Q: What does HSE06 give for Zn₃Si (space group Cmmm) (on the lattice of Cu3Si)?
A: The calculated band gap is 0.0 eV.

Task: estimate the PBE0 result for RaZrO₃ (space group Pm3̄m).
Answer: calculated band gap 5.4 eV

Task: estimate the DD-PBE0 result for ordered In₀.₅Al₀.₅P₀.₅As₀.₅ (space group R3m) (+3% biaxial strain in the (0001) plane).
Answer: calculated band gap 1.3 eV

Task: estimate the DSH result for Pb₂ZnI₆ (space group P3̄1m).
Answer: calculated band gap 3.6 eV

Task: estimate the PBEsol result for calcium orthostannate (Ca₂SnO₄) (space group I4/mmm).
Answer: calculated band gap 2.9 eV
Experimentally, Ca2SnO4 (Pbam) has a band gap of 5.05 eV.

Task: estimate the evGW0@PBEsol result for YTeBr (space group Pmmn) (+2% biaxial strain in the (001) plane).
Answer: calculated band gap 2.6 eV

Task: estimate the BEEF-vdW result for Al₃B₂As₅ (space group Imm2).
Answer: calculated band gap 0.9 eV

Q: What does DD-r2SCANH give for CsMgP (space group P4/nmm)?
A: The calculated band gap is 2.4 eV.